Simulation summary

scandium tantalum boride (Sc$_{2}$TaB$_{2}$) in C2/c was studied in DFT-r2SCAN, where its K$_{0}$ equals 102 GPa.
Within MS-PBEl, the Ta-Nb-Co compound Ta$_{3}$NbCo$_{12}$ in P$\bar{6}$m2 is found to have a DOS near E$_{F}$ (about ±0.4 eV) of 0.796 states/eV per atom.
Within DFT-HSE06, the (100) surface of V-Cr compound V$_{8}$Cr in I4/mmm (t$_{film}$ = 4.4 Å) is found to have a DOS near E$_{F}$ (about ±0.2 eV) of 0.629 states/eV per atom.
Within DFT-HSE06, As$_{3}$Sc$_{8}$SeTe$_{3}$ in R$\bar{3}$m is found to have a DOS near E$_{F}$ (about ±0.4 eV) of 0.410 states/eV per atom.
A Hg dopant on an Al site (4-fold site) in barium aluminum germanide (Ba$_{7}$Al$_{4}$Ge$_{9}$) in Fmm2 (substituted fraction x = 1/8) was studied in HSE12s, where its DOS near E$_{F}$ (about ±0.4 eV) equals 0.276 states/eV per atom.
The (11-20) surface of InAl3N2As2 in P3m1 (3.6 Å film) was studied in DFT-r2SCAN, where its electron affinity equals 3.4 eV.
The (100) surface of NiHfAs2 in P4/nmm (7.6 Å film) was studied in DFT-PBEsol, where its surface energy γ equals 1.5 J/m^2.
BiBr$_{3}$La$_{2}$O$_{6}$Sn$_{3}$ in Cm was studied in DFT-r2SCAN (remark: doubtful), where its electron effective mass equals 0.96 m₀.